First-principles data

- ScCuSe2 (scandium copper selenide) (space group R-3m, #166): LDA hole mass (harmonic mean over directions) 0.360 m_e
- Na3NbO8 (sodium niobium oxide) (space group I-42m, #121): r2SCAN (remark: doubtful) hole mass (harmonic mean over directions) 4.863 m_e
- Pb2BiNbO6 (space group R3): mBJ hole mass (harmonic mean over directions) 0.707 m_e
- InGa3Se4 (indium gallium selenide) (space group R3m, #160): r²SCAN+D3(BJ) hole mass (harmonic mean over directions) 0.276 m_e
- Li5BiO5 (lithium bismuth oxide) (space group C2/m, #12): r2SCAN hole mass (harmonic mean over directions) 1.165 m_e
- Ba3Lu2Se6 (barium lutetium selenide) (space group I4/mmm, #139): MS0 hole mass (harmonic mean over directions) 0.571 m_e
- N2O (space group Pnma), +2.25% shear strain between [001] and [100]: mTASK hole mass (harmonic mean over directions) 4.373 m_e
- SrTa2O6 (strontium tantalum oxide) (space group P-31m, #162), -1.2% biaxial strain in the (10-10) plane: GLLB-SC hole mass (harmonic mean over directions) 1.448 m_e
- K3Na2AuO2Te (space group P-4m2, #115), -1% biaxial strain in the (001) plane: LDA hole mass (harmonic mean over directions) 1.168 m_e, energy relative to the unstrained cell 1.015 meV/atom, mean in-plane stress, positive in tension -0.672 GPa
- KTaO3 (space group Pm-3m), +1% biaxial strain in the (110) plane: PBEsol (remark: doubtful) hole mass (harmonic mean over directions) 1.466 m_e
- C2Cl4N3P (space group Cmcm, #63), -0.5% biaxial strain in the (001) plane: rev-vdW-DF2 hole mass (harmonic mean over directions) 1.595 m_e, energy relative to the unstrained cell 0.118 meV/atom, mean in-plane stress, positive in tension -0.216 GPa
- SnCd3S4 (tin cadmium sulfide) (space group Pm, #6): r2SCAN hole mass (harmonic mean over directions) 0.888 m_e, median energy of the optical transitions 5.106 eV
- In2Ga3P4Sb (space group Cm, #8), +1.2% uniaxial strain along [010]: GAM hole mass (harmonic mean over directions) 0.187 m_e
- Sr2AlNbO6 (space group Fm-3m), +2.4% uniaxial strain along [111]: r2SCAN (remark: doubtful: the result may have an error that comes from the set-up or the analysis) hole mass (harmonic mean over directions) 1.204 m_e
- SnSi3O8 (space group Immm), -0.75% uniaxial strain along [100]: r2SCAN hole mass (harmonic mean over directions) 1.359 m_e, energy relative to the unstrained cell 0.903 meV/atom, uniaxial stress, positive in tension -4.155 GPa
- baddeleyite (ZrO2), +4.5% shear strain between [010] and [100]: PBEsol (remark: doubtful) hole mass (harmonic mean over directions) 2.862 m_e